Relaxed structures from a DFT study of N on As's site at the As core of the 90° Shockley partial in BAs (F-43m)

They can include metastable forms and reference structures, such as a clean host or a free molecule. Learned potentials proposed many of the starting structures, and made any amorphous part.

The defect in the dipole's cell (As287B288N, charge -2), relaxed in r2SCAN:
576
Lattice="16.5858 -16.6472 0.0114 18.557 16.6472 -0.0169 0 0 13.5337" pbc="T T T"
As 17.33 -14.207 0.035
B 19.242 -13.496 0.029
As 13.284 -11.455 0.023
As 19.155 -11.423 0.019
B 15.236 -10.744 0.022
B 21.071 -10.699 0.01
As 9.282 -8.693 0.017
As 15.201 -8.661 0.015
As 21.043 -8.644 0.004
B 17.159 -7.968 0.012
As 17.177 -5.891 0.008
B 7.258 -5.176 0.011
B 13.262 -5.177 0.007
B 19.14 -5.202 0.002
As 30.615 -3.184 0.047
As 7.191 -3.082 0.006
As 13.341 -3.089 0.006
As 19.222 -3.128 0
B 3.215 -2.432 0.032
B 15.355 -2.414 0.005
B 26.83 -2.226 0.027
As 32.295 -0.374 0.048
As 15.575 -0.338 0.018
B 17.561 0.351 -0.003
As 17.793 2.424 0.002
As 30 2.355 0.031
As 6.494 2.491 0.008
As 12.064 2.56 0.021
B 25.822 3.02 0.002
B 19.784 3.114 -0.003
B 31.936 3.116 0.022
B 14 3.187 0.005
As 25.845 5.122 0
As 14.074 5.24 0.006
As 19.89 5.189 0.001
B 27.838 5.829 0.006
B 16.019 5.911 0.003
B 21.875 5.866 0.002
As 16.049 7.973 0.008
As 21.907 7.953 0.004
B 23.878 8.643 0.008
B 12.183 8.672 0.012
B 17.993 8.664 0.005
As 12.166 10.721 0.03
As 17.973 10.735 0.01
As 23.86 10.743 0.005
B 14.092 11.409 0.016
B 19.913 11.431 0.008
As 19.836 13.508 0.014
B 15.926 14.189 0.022
As 2.991 -0.34 0.075
B 30.318 0.281 0.096
B 0.991 0.352 0.051
B 6.746 0.394 0.081
B 11.604 0.576 0.295
B 9.953 0.569 0.991
B 26.307 0.102 1.114
As 9.329 2.547 1.525
B 10.28 -5.129 1.649
As 10.304 -3.009 1.59
As 24.318 -0.461 1.594
As 26.797 2.176 1.625
B 7.365 5.98 1.639
As 14.411 -14.22 1.727
B 16.335 -13.503 1.725
As 16.238 -11.431 1.714
As 22.043 -11.391 1.692
B 12.257 -10.794 1.712
B 18.173 -10.731 1.709
As 12.236 -8.681 1.701
As 18.138 -8.66 1.702
As 23.935 -8.633 1.672
B 8.292 -7.975 1.709
B 14.211 -7.972 1.707
B 20.078 -7.961 1.697
B 25.875 -7.973 1.686
As 14.229 -5.877 1.705
As 20.096 -5.898 1.693
As 25.874 -5.937 1.689
As 8.291 -5.847 1.698
B 16.212 -5.194 1.702
B 22.043 -5.218 1.685
B 27.773 -5.202 1.709
As 22.112 -3.158 1.682
As 4.245 -3.107 1.724
As 16.295 -3.113 1.703
As 27.754 -3.121 1.733
B 24.057 -2.512 1.675
B 29.68 -2.482 1.745
B 6.2 -2.367 1.733
B 12.386 -2.353 1.68
B 18.285 -2.426 1.693
As 18.487 -0.353 1.685
B 20.491 0.335 1.656
B 33.236 0.342 1.722
B 14.695 0.369 1.72
As 14.899 2.447 1.698
As 20.748 2.404 1.68
As 3.643 2.455 1.714
B 28.886 2.954 1.691
B 16.863 3.129 1.695
B 22.788 3.058 1.677
B 5.52 3.199 1.69
B 11.178 3.316 1.681
As 28.832 5.093 1.696
As 16.964 5.202 1.694
As 22.863 5.151 1.687
As 11.203 5.321 1.688
B 24.867 5.812 1.704
B 18.928 5.891 1.692
B 13.139 5.954 1.693
As 24.881 7.937 1.7
As 13.152 7.996 1.699
As 18.965 7.967 1.696
B 15.087 8.671 1.699
B 20.925 8.658 1.695
As 15.066 10.727 1.705
As 20.91 10.743 1.7
B 16.99 11.427 1.702
B 22.865 11.451 1.699
As 16.914 13.495 1.708
B 18.829 14.2 1.704
As 18.618 16.292 1.714
As 29.361 -0.445 1.797
As 12.729 -0.28 1.765
B 3.968 0.375 1.778
As 6.036 -0.266 1.872
As 9.846 -0.235 3.027
B 8.35 3.285 3.248
B 9.405 -2.299 3.29
As 21.41 -0.377 3.336
B 23.398 0.268 3.301
As 8.332 5.309 3.309
As 17.335 -14.206 3.417
B 19.244 -13.491 3.414
As 13.289 -11.453 3.404
As 19.154 -11.424 3.401
B 15.24 -10.742 3.403
B 21.073 -10.716 3.391
As 9.28 -8.702 3.396
As 15.206 -8.662 3.397
As 21.041 -8.659 3.386
B 11.249 -7.964 3.387
B 17.163 -7.967 3.393
B 22.972 -7.969 3.371
As 17.183 -5.891 3.39
As 22.979 -5.928 3.377
As 11.256 -5.841 3.369
B 24.918 -5.291 3.38
B 13.251 -5.162 3.397
B 19.144 -5.2 3.384
B 7.309 -5.117 3.399
As 24.946 -3.268 3.38
As 30.634 -3.185 3.415
As 13.309 -3.064 3.404
As 19.23 -3.127 3.38
As 7.298 -2.977 3.395
B 3.199 -2.436 3.409
B 15.339 -2.406 3.399
B 21.195 -2.447 3.37
As 32.34 -0.367 3.421
As 2.975 -0.342 3.426
As 15.555 -0.331 3.434
B 30.379 0.297 3.398
B 1 0.354 3.411
B 11.79 0.4 3.439
B 17.566 0.353 3.399
As 23.749 2.321 3.376
As 17.8 2.426 3.385
As 29.992 2.362 3.395
As 12.026 2.489 3.368
As 6.471 2.561 3.396
B 25.859 2.866 3.394
B 19.794 3.112 3.374
B 31.934 3.119 3.393
B 13.974 3.152 3.386
As 25.869 5.049 3.39
As 14.061 5.221 3.382
As 19.896 5.191 3.379
B 27.846 5.812 3.389
B 16.011 5.898 3.384
B 21.884 5.868 3.377
B 10.25 5.987 3.37
As 10.25 8.015 3.377
As 16.044 7.964 3.387
As 21.916 7.962 3.382
B 12.184 8.686 3.381
B 17.988 8.658 3.388
B 23.894 8.661 3.385
As 12.17 10.735 3.388
As 17.97 10.73 3.391
As 23.888 10.776 3.386
B 14.1 11.41 3.401
B 19.908 11.426 3.39
As 19.829 13.503 3.393
B 15.942 14.192 3.403
B 26.839 -2.548 3.505
As 26.598 -0.533 3.74
B 6.926 0.564 3.698
B 8.571 0.56 4.403
As 24.312 -0.552 4.933
As 9.19 2.527 4.925
As 10.291 -3.009 5.04
B 20.503 0.338 5.04
B 7.371 5.962 5.027
As 14.405 -14.223 5.111
B 16.332 -13.507 5.109
As 16.236 -11.434 5.098
As 22.039 -11.385 5.091
B 12.283 -10.757 5.093
B 18.172 -10.734 5.094
As 12.252 -8.662 5.081
As 18.135 -8.663 5.087
As 23.938 -8.644 5.059
B 8.291 -7.982 5.087
B 14.22 -7.962 5.086
B 20.075 -7.967 5.079
B 25.873 -7.972 5.08
As 8.29 -5.856 5.085
As 14.237 -5.875 5.082
As 20.09 -5.906 5.076
As 25.876 -5.941 5.084
B 27.811 -5.285 5.117
B 16.218 -5.193 5.081
B 22.033 -5.232 5.068
B 10.274 -5.131 5.066
As 27.803 -3.258 5.143
As 22.096 -3.182 5.065
As 4.225 -3.126 5.092
As 16.306 -3.115 5.079
B 24.032 -2.559 5.058
B 29.674 -2.501 5.109
B 6.159 -2.372 5.087
B 18.295 -2.425 5.071
B 12.336 -2.347 5.117
As 18.511 -0.351 5.071
As 29.531 -0.408 5.1
B 33.275 0.343 5.102
B 3.846 0.37 5.133
B 14.577 0.377 5.138
As 27.008 2.301 5.145
As 14.884 2.448 5.085
As 20.746 2.408 5.062
As 3.639 2.46 5.096
B 16.859 3.125 5.074
B 22.773 3.073 5.053
B 28.966 3.07 5.098
B 5.522 3.216 5.094
B 11.128 3.187 5.054
As 11.175 5.249 5.056
As 16.962 5.2 5.076
As 22.859 5.157 5.065
As 28.883 5.156 5.084
B 24.863 5.809 5.069
B 13.117 5.922 5.07
B 18.928 5.886 5.072
As 24.881 7.933 5.07
As 13.139 7.978 5.074
As 18.964 7.963 5.077
B 15.083 8.651 5.078
B 20.924 8.651 5.076
As 15.068 10.705 5.081
As 20.905 10.734 5.079
B 16.992 11.42 5.085
B 22.858 11.437 5.077
As 16.925 13.491 5.088
B 18.841 14.199 5.091
As 18.659 16.295 5.102
As 5.8 -0.287 5.178
As 12.497 -0.256 5.238
B 27.574 0.27 5.329
As 8.677 -0.266 6.407
B 9.135 -2.33 6.665
As 21.433 -0.375 6.717
B 23.468 0.288 6.672
As 23.756 2.355 6.728
B 8.347 3.262 6.66
As 8.323 5.289 6.713
B 10.249 5.956 6.747
As 17.333 -14.208 6.806
B 19.243 -13.496 6.799
As 13.287 -11.45 6.791
As 19.155 -11.424 6.787
B 15.239 -10.741 6.791
B 21.071 -10.701 6.778
As 9.282 -8.692 6.783
As 15.203 -8.659 6.782
As 21.042 -8.647 6.772
B 11.255 -7.97 6.77
B 17.161 -7.966 6.779
B 22.977 -7.959 6.754
As 11.27 -5.861 6.751
As 17.179 -5.889 6.775
As 22.989 -5.912 6.76
B 24.933 -5.254 6.776
B 7.258 -5.178 6.777
B 13.262 -5.177 6.773
B 19.142 -5.2 6.768
As 24.97 -3.206 6.778
As 30.643 -3.22 6.783
As 7.191 -3.083 6.772
As 13.341 -3.088 6.772
As 19.226 -3.126 6.765
B 3.217 -2.432 6.802
B 15.355 -2.413 6.769
B 21.197 -2.446 6.752
As 32.366 -0.377 6.79
As 15.578 -0.337 6.779
B 30.423 0.291 6.782
B 1.004 0.352 6.833
B 6.744 0.393 6.849
B 17.566 0.352 6.754
As 17.797 2.425 6.764
As 30.002 2.362 6.8
As 6.494 2.49 6.775
As 12.063 2.561 6.786
B 25.834 2.995 6.774
B 19.79 3.112 6.755
B 31.941 3.12 6.794
B 13.998 3.19 6.769
As 25.853 5.109 6.767
As 14.072 5.244 6.769
As 19.893 5.188 6.763
B 27.843 5.83 6.769
B 16.018 5.911 6.768
B 21.88 5.862 6.761
As 21.908 7.95 6.767
As 10.251 7.987 6.753
As 16.048 7.971 6.772
B 12.19 8.649 6.776
B 23.881 8.633 6.768
B 17.992 8.662 6.771
As 12.182 10.685 6.791
As 17.973 10.733 6.776
As 23.862 10.737 6.768
B 14.105 11.38 6.773
B 19.914 11.429 6.775
As 19.839 13.506 6.783
B 15.945 14.179 6.782
B 26.913 -2.585 6.86
As 2.998 -0.34 6.853
B 11.604 0.576 7.06
As 27.227 -0.596 7.16
B 9.952 0.569 7.757
As 9.329 2.546 8.291
As 23.932 -8.645 8.44
B 10.28 -5.129 8.416
As 22.11 -3.151 8.448
As 10.304 -3.009 8.356
B 12.386 -2.352 8.446
As 29.477 -0.558 8.376
As 18.477 -0.352 8.448
As 24.232 -0.412 8.421
B 20.474 0.338 8.416
As 20.743 2.406 8.444
B 22.781 3.067 8.44
B 11.178 3.314 8.448
B 7.363 5.972 8.407
As 14.405 -14.223 8.5
B 16.332 -13.507 8.496
As 16.236 -11.434 8.482
As 22.042 -11.396 8.46
B 12.254 -10.792 8.48
B 18.172 -10.733 8.477
As 12.235 -8.68 8.469
As 18.136 -8.661 8.469
B 8.292 -7.975 8.475
B 14.21 -7.973 8.474
B 20.077 -7.962 8.464
B 25.874 -7.997 8.456
As 25.872 -5.97 8.463
As 14.228 -5.877 8.472
As 20.094 -5.897 8.46
As 8.291 -5.847 8.464
B 27.803 -5.316 8.513
B 16.21 -5.194 8.468
B 22.043 -5.217 8.453
As 27.797 -3.295 8.549
As 4.245 -3.109 8.492
As 16.292 -3.113 8.467
B 29.702 -2.584 8.486
B 24.063 -2.494 8.46
B 6.2 -2.369 8.501
B 18.28 -2.426 8.455
As 12.73 -0.279 8.529
B 33.219 0.338 8.501
B 14.696 0.37 8.483
As 26.736 2.299 8.523
As 14.899 2.449 8.462
As 3.644 2.453 8.483
B 28.872 2.965 8.482
B 16.864 3.13 8.459
B 5.52 3.196 8.458
As 28.827 5.103 8.466
As 16.963 5.202 8.459
As 22.859 5.156 8.452
As 11.203 5.318 8.456
B 24.864 5.812 8.473
B 13.139 5.95 8.464
B 18.928 5.89 8.456
As 24.88 7.937 8.465
As 13.154 7.989 8.473
As 18.964 7.966 8.462
B 15.088 8.665 8.468
B 20.926 8.656 8.46
As 15.068 10.719 8.475
As 20.909 10.741 8.466
B 16.991 11.421 8.471
B 22.865 11.448 8.464
As 16.917 13.489 8.476
B 18.829 14.197 8.475
As 18.612 16.288 8.495
As 6.037 -0.267 8.643
B 3.97 0.373 8.552
B 26.192 0.274 8.664
As 9.848 -0.235 9.794
B 8.351 3.282 10.015
B 22.967 -7.978 10.137
As 22.969 -5.94 10.143
As 11.255 -5.841 10.136
B 24.908 -5.313 10.146
As 24.922 -3.297 10.145
As 19.216 -3.131 10.143
B 21.176 -2.447 10.134
B 9.405 -2.299 10.057
As 21.344 -0.372 10.118
B 23.297 0.294 10.083
As 12.027 2.488 10.136
B 19.789 3.114 10.14
As 19.893 5.192 10.146
As 8.332 5.305 10.078
B 21.88 5.872 10.144
B 10.251 5.979 10.14
As 21.914 7.965 10.149
As 17.333 -14.209 10.186
B 19.242 -13.494 10.182
As 13.275 -11.464 10.173
As 19.152 -11.428 10.168
B 15.231 -10.752 10.171
B 21.071 -10.72 10.158
As 9.278 -8.697 10.166
As 15.2 -8.668 10.164
As 21.037 -8.664 10.153
B 11.247 -7.963 10.155
B 17.158 -7.972 10.16
As 17.177 -5.895 10.156
B 13.25 -5.162 10.164
B 19.138 -5.203 10.151
B 7.309 -5.116 10.166
As 30.633 -3.202 10.203
As 13.308 -3.064 10.171
As 7.298 -2.977 10.163
B 26.819 -2.59 10.233
B 3.197 -2.438 10.178
B 15.337 -2.406 10.165
As 32.248 -0.386 10.168
As 2.969 -0.344 10.198
As 15.55 -0.33 10.2
B 30.184 0.286 10.185
B 0.988 0.351 10.187
B 11.792 0.4 10.206
B 17.558 0.353 10.165
As 23.709 2.35 10.161
As 17.796 2.426 10.151
As 29.95 2.36 10.17
As 6.472 2.559 10.164
B 25.811 2.967 10.237
B 31.915 3.102 10.164
B 13.976 3.151 10.154
As 25.844 5.098 10.196
As 14.062 5.219 10.153
B 27.836 5.819 10.165
B 16.012 5.898 10.153
As 10.25 8.004 10.151
As 16.043 7.964 10.158
B 12.188 8.662 10.172
B 17.988 8.657 10.156
B 23.891 8.665 10.152
As 12.176 10.702 10.197
As 17.968 10.729 10.162
As 23.887 10.777 10.151
B 14.097 11.395 10.176
B 19.907 11.425 10.159
As 19.826 13.5 10.163
B 15.932 14.181 10.169
As 26.515 -0.591 10.523
B 6.929 0.562 10.466
B 8.573 0.559 11.171
As 24.214 -0.564 11.669
As 9.191 2.527 11.693
As 12.245 -8.671 11.848
As 23.937 -8.644 11.827
B 20.071 -7.971 11.845
B 25.872 -7.973 11.848
As 14.234 -5.879 11.849
As 20.083 -5.911 11.842
B 16.215 -5.196 11.848
B 22.024 -5.238 11.832
B 10.274 -5.13 11.834
As 22.069 -3.189 11.824
As 16.301 -3.117 11.847
As 10.291 -3.008 11.808
B 23.999 -2.574 11.812
B 18.288 -2.427 11.84
As 18.489 -0.351 11.846
B 20.467 0.342 11.821
As 20.728 2.413 11.836
B 16.858 3.125 11.843
B 22.747 3.087 11.834
B 11.129 3.186 11.824
As 11.176 5.247 11.827
As 16.962 5.2 11.845
As 22.848 5.171 11.84
B 13.119 5.917 11.846
B 18.928 5.887 11.841
B 7.371 5.962 11.794
As 18.963 7.963 11.846
As 24.872 7.954 11.847
B 20.924 8.651 11.844
As 20.905 10.735 11.847
B 22.858 11.437 11.845
As 14.39 -14.227 11.877
B 16.324 -13.514 11.874
As 16.23 -11.439 11.865
As 22.039 -11.386 11.858
B 12.269 -10.772 11.862
B 18.167 -10.738 11.86
As 18.131 -8.667 11.854
B 8.289 -7.977 11.857
B 14.215 -7.969 11.854
As 8.29 -5.852 11.854
As 25.869 -5.942 11.854
B 27.786 -5.248 11.901
As 27.764 -3.194 11.932
As 4.225 -3.126 11.859
B 29.655 -2.501 11.886
B 6.159 -2.372 11.854
B 12.337 -2.347 11.885
As 5.801 -0.287 11.945
B 33.19 0.335 11.872
B 3.848 0.369 11.898
B 14.577 0.376 11.907
As 14.884 2.446 11.854
As 3.639 2.46 11.862
B 28.928 3.035 11.881
B 5.523 3.216 11.86
As 28.861 5.136 11.855
B 24.847 5.848 11.855
As 13.141 7.97 11.856
B 15.08 8.654 11.852
As 15.063 10.713 11.863
B 16.987 11.424 11.855
As 16.912 13.496 11.864
B 18.83 14.199 11.858
As 18.613 16.289 11.86
As 29.401 -0.436 11.951
As 12.497 -0.256 12.006
As 26.955 2.25 11.951
B 27.383 0.081 12.283
As 8.678 -0.265 13.174
B 9.136 -2.33 13.433
B 23.454 0.283 13.434
B 8.348 3.264 13.427
B 11.254 -7.972 13.537
B 22.979 -7.951 13.519
As 11.27 -5.862 13.518
As 22.991 -5.901 13.524
B 24.937 -5.231 13.533
As 24.971 -3.174 13.518
B 21.191 -2.45 13.52
N 26.808 -0.642 13.51
As 21.421 -0.38 13.479
As 23.746 2.356 13.494
As 8.323 5.292 13.481
B 10.249 5.961 13.515
As 10.25 7.995 13.522
